HSE12 gives ScPtAgIn in F-43m a computed VBM–CBM gap of 0.00 eV.

DD-RSH-CAM predicts that In2Al2PAs3 in P3m1 (-1.2% biaxial strain in the (10-10) plane) has a computed VBM–CBM gap of 1.71 eV.

DFT-HSE06 gives Mg4ZnO5 in I4/mmm (+1.2% biaxial strain in the (001) plane) a computed VBM–CBM gap of 4.62 eV.

evGW@r²SCAN gives In2GaP3 in I-4m2 a computed VBM–CBM gap of 1.78 eV.

TPSSh gives Al4NP2As in Pm a computed VBM–CBM gap of 0.44 eV.

DFT-HSE06 predicts that C49 HfSi2 in Cmcm (+0.5% biaxial strain in the (010) plane) has a computed VBM–CBM gap of 0.00 eV. As measured, unstrained HfSi2 (Cmcm) has a band gap of 0 eV (metallic, no gap).

DFT-r2SCAN predicts that Ag3SnF7 in Cm has a computed VBM–CBM gap of 1.31 eV.

DD-r²SCANH predicts that RbK2TeH in P4/mmm has a computed VBM–CBM gap of 4.52 eV.

DFT-HSE06 gives FeC4O4 in Ibam a computed VBM–CBM gap of 3.20 eV.

DFT-HSE06 gives BaSrAlNbO6 in F-43m a computed VBM–CBM gap of 4.49 eV.

r²SCAN+rVV10 gives Al2Se5 in C2/m (-2% uniaxial strain along [010]) a computed VBM–CBM gap of 1.65 eV.

DFT-r2SCAN predicts that Hf2WPd in P4/mmm (+4.5% uniaxial strain along [110]) has a computed VBM–CBM gap of 0.00 eV.

DFT (LDA) gives Nb3WMo4 in P4/mmm a computed VBM–CBM gap of 0.00 eV.

r²SCAN+SOC gives IrNiCu in I4mm a computed VBM–CBM gap of 0.00 eV.

DFT-HSE06 predicts that CsYO2 in P63/mmc has a computed VBM–CBM gap of 4.14 eV.

DFT-HSE06 gives Mg4Te3S in Cm a computed VBM–CBM gap of 2.72 eV.

GW (G0W0 from HSE06) predicts that MgZnSe2 in P-4m2 (+1.5% shear strain between [100] and [001]) has a computed VBM–CBM gap of 3.55 eV.

DFT-HSE06 gives K2CaCdSb2 in P-4m2 a computed VBM–CBM gap of 1.29 eV.

DSH gives In2Al3P4Sb in R3m a computed VBM–CBM gap of 1.34 eV.

HSE06+D3(BJ) gives InSbS3 in Cmc21 (-1.2% uniaxial strain along [010]) a computed VBM–CBM gap of 0.99 eV.

DFT-HSE06 predicts that In5Ga2P7 in I-4m2 has a computed VBM–CBM gap of 1.57 eV.

evGW0@r²SCAN gives MgAl4As4Se in R3m a computed VBM–CBM gap of 2.25 eV.

DFT-PBEsol gives VWAl in Cmcm a computed VBM–CBM gap of 0.00 eV.

r²SCAN+D3(BJ) gives GeSiC2 in P-6m2 (at 6 GPa) a computed VBM–CBM gap of 1.34 eV.